{"compound": "ScBi2S4Br", "space_group": "C2/m", "system": "neutral vacant bismuth site, 48-atom cell, from the pure elements", "method": "DFT (LDA)", "remark": "doubtful: it includes the strain energy of another functional's geometry", "formation energy [eV]": 4.14}
{"compound": "Mg3La", "space_group": "P63/mmc", "system": "(0001) surface, 7.9 Å film", "method": "DFT-PBEsol", "remark": "doubtful", "density of states within about 0.2 eV of the Fermi level [states/eV per atom]": 0.899}
{"compound": "LuScS2Br2", "space_group": "Pmm2", "system": "two-dimensional structure, 1 layer", "method": "MS-B86bl", "remark": "doubtful", "ionization energy [eV]": 6.79}
{"compound": "hexagonal potassium bismuthide", "space_group": "P6_3/mmc", "system": "(0001) surface plane, 16.3 Å film", "method": "MS1", "remark": "doubtful: it includes the strain energy of another functional's geometry", "surface energy [J/m²]": 0.18}
{"compound": "PrZnSbO", "space_group": "P4/nmm", "system": "(100) surface plane, 8.2 Å film", "method": "DFT-PBEsol", "mean distance to the nearest neighbour [Å]": 2.414, "distance between the film's outermost nuclei [Å]": 6.689, "shortest distance between two atoms [Å]": 2.178}
{"compound": "AgFeO2 (silver ferrite)", "space_group": "C2/c", "system": "(001) surface plane, 5.0 Å film", "method": "HISS", "remark": "doubtful: the run may have ended in a false, metastable or unconverged electronic or spin state", "magnetic moment [μB per atom]": 0.75}
{"compound": "KTlO2", "space_group": "R-3m", "system": "(11-20) surface plane, 6.9 Å film", "method": "LAK", "remark": "doubtful: it includes the strain energy of another functional's geometry", "surface energy [J/m²]": 0.67}
{"compound": "In4GaAsSb4", "space_group": "R3m", "system": "(11-20) surface plane, 6.7 Å film", "method": "DFT-PBEsol", "ionization energy [eV]": 4.67}